When the (0 1 0) facet of Sc2BiSbO8 (space group No. 65) (10.4 Å thick film) is calculated with HSE06, the computed smallest direct gap is 2.244 eV.

We ran HSE06 on Rb3AuI2 (space group No. 139) and found that its computed smallest direct gap is 3.513 eV.

When MgZn2P2 (space group No. 164) is calculated with HSE06, the computed smallest direct gap is 2.049 eV and the hole mass (harmonic mean over directions) is 0.275 m_e.

When the (11-20) facet of ordered Ga0.8Al0.2P0.6As0.4 (space group No. 160) (3.9 Å thick film) is calculated with LDA, the computed smallest direct gap is 1.908 eV.

When Pb3SnSe4 (space group No. 139) is calculated with HSE06, the computed smallest direct gap is 0.173 eV.

When the (1 1 0) facet of Fr3IrF6 (space group No. 225) (13.6 Å thick film) is calculated with r2SCAN (remark: doubtful: the cells may differ in a second way, such as a distortion that only some of them made, so their differences needn't come from the stated change), the computed smallest direct gap is 2.275 eV.

When the (1 1 0) facet of ordered Sn0.5Ge0.25Si0.25 (space group No. 122) (H-terminated 4.3 Å slab) is calculated with r2SCAN+rVV10+SOC, the computed smallest direct gap is 2.169 eV.

We ran rVV10 on a sheet of HgTeCl (space group P-1) (3 layers) and found that its computed smallest direct gap is 0.665 eV.

We ran r2SCAN+D3(BJ) on a 2D form of CdSn2I6 (space group No. 12) (1 ML) and found that its computed smallest direct gap is 2.436 eV.

We ran HSE06 on the (1 0 0) facet of ordered ZnS0.8Se0.2 (space group No. 119) (5.7 Å thick film) and found that its computed smallest direct gap is 3.362 eV.

When the (1 0 0) facet of LiAg3Cl4 (space group No. 121) (8.7 Å thick film) is calculated with HSE06, the computed smallest direct gap is 3.542 eV.

When the (0 0 1) facet of SrH4N2 (space group No. 141) (10.9 Å thick film) is calculated with HSE06, the computed smallest direct gap is 3.397 eV.

We ran HSE06 on RbLiBr2 (space group Immm) and found that its computed smallest direct gap is 5.396 eV.

When the (1 0 0) facet of CaAg2SiSe4 (space group No. 23) (7.0 Å thick film) is calculated with rev-vdW-DF2 (remark: doubtful: the cells may differ in a second way, such as a distortion that only some of them made, so their differences needn't come from the stated change), the computed smallest direct gap is 1.094 eV.

When the (010) surface of KTlCu2Cl4 (space group I222) (7.4 Å film) is calculated with HSE06 (remark: doubtful: the cells may differ in a second way, such as a distortion that only some of them made, so their differences needn't come from the stated change), the computed smallest direct gap is 4.074 eV.

We ran rSCAN on the (0 0 1) facet of YSeO3F (space group No. 14) (10.6 Å thick film) and found that its computed smallest direct gap is 4.432 eV.